At the WC level, Y4Co3Ga (space group Pmm2) shows a total magnetic moment per atom of 0.12 Bohr magnetons per atom.
According to r²SCANh, epsilon-molybdenum trioxide has a computed largest gap near EF of 3.092 eV and a computed energy separation between the highest filled and lowest empty states of 3.092 eV. Experimentally, MoO3 (Pnma) has a band gap of 2.9 eV (direct).
At the LAK level, Ag4Ge2S4TeSe (space group Cm) (remark: doubtful: it includes the strain energy of another functional's geometry) shows a ΔEf of -0.32 eV atom⁻¹.
At the HSE06 hybrid DFT level, the (100) surface of InAg2 (space group No. 62) (film thickness 11.9 Å) shows a WF of 4.24 eV.
According to DFT (PBEsol), a neutral H_i center in PdScLa2O6 (space group No. 12) (supercell of 30 atoms) (remark: doubtful: the average over energy may be far from the value at the Fermi level itself, and can even change the other way) has a DOS within ~0.4 eV of EF of 0.168 states/eV per atom.
At the HSE06 hybrid DFT level, the (110) surface of SrMg4 (space group I4/m) (15.2 Å film) shows a computed energy gap of 0.00 eV.
At the MACE-MPA-0 (machine-learned potential) level, Co3Hf2Si4 (space group No. 14) shows a ΔEf of -0.78 eV atom⁻¹.
According to HSE12s, the (001) surface of CaIrP (space group P213) (6.1 Å film) has a computed energy gap of 0.00 eV.
According to optB88-vdW, niobium dioxide (NbO2) (space group No. 2) has a DOS within ~0.2 eV of EF of 0.260 states/eV per atom.
According to v2-sregTM, an Au_Zn center (site 4 of 5) in AlZn7Ba2 (space group No. 115) (dopant: Au, 14.3%) has a DOS within ~0.4 eV of EF of 0.595 states/eV per atom.
At the r²SCAN+D3(BJ) level, SnZn4Cu5 (space group No. 123) shows a DOS within ~0.4 eV of EF of 0.232 states/eV per atom.
According to HSEsol, the (100) surface of Ni3Pt4Fe (space group No. 139) (film thickness 3.8 Å) (remark: doubtful) has a DOS spin polarization near EF of -36.35 %.
According to GFN1-xTB (tight binding), a Ga_Nb center in 2H-niobium disulfide (site fraction 1/8) (remark: doubtful: it relaxed to a cell whose proportions differ from the given one's by over 8%) has a DOS within ~0.4 eV of EF of 0.959 states/eV per atom.
According to DFT (PBEsol), Ta2Ti2C3 (space group No. 12) has a ΔEf of -0.86 eV atom⁻¹.
According to r2SCAN meta-GGA, an In_Ca center (site 1 of 2) in AgCa2NaBr6 (space group No. 146) (site fraction 1/6) has a cell parameter a of 7.287 Å, a lattice parameter c of 19.86 Å, an average nearest-neighbor distance at the 6-coordinate dopant site of 2.920 Å and a change in average atomic volume of 0.047 %.
At the r2SCAN meta-GGA level, SiGeN4 (space group No. 14) shows a volume per atom of 7.9 Å³/atom.
According to r2SCAN meta-GGA, an Ir_Si center in β-cristobalite silica (space group No. 122) (site fraction 1/16) has a total spin moment per cell of 3 μ_B and a largest local magnetic moment (spin contribution) of 1.456 μ_B.
According to DFT (PBEsol), the (100) surface of AlRh2Ta (space group No. 139) (film thickness 4.0 Å) has a computed energy gap of 0.00 eV.
According to HISS, a (001)-oriented slab of MoTa3 (t_film ≈ 11 Å, surface ∥ parent {332}_cubic, outermost Ta → W) has a computed energy gap of 0.00 eV.
According to r2SCAN meta-GGA, Ti8AlGa5 (space group C2/m) has an average bond length from Al to its 12 closest atoms of 2.753 Å and an average bond length from Ga to its 12 closest atoms of 2.751 Å.
At the TM level, the (010) surface of TiAl2SrO6 (space group No. 15) (film thickness 11.0 Å) shows a CBM depth below vacuum of 3.88 eV.
According to N12, a Te_Br center in BaHOBr (space group No. 62) (site fraction 1/8) has a total spin moment per cell of 1.002 μ_B and a largest local magnetic moment (spin contribution) of 0.382 μ_B.
At the vdW-DF-cx level, ReMo3S4Se4 (space group No. 25) shows a DOS within ~0.4 eV of EF of 0.231 states/eV per atom.
According to r2SCAN meta-GGA, a Hg_Al center (10-fold site) in Al3Pd7 (space group No. 2) (site fraction 1/9) has a DOS within ~0.4 eV of EF of 0.302 states/eV per atom.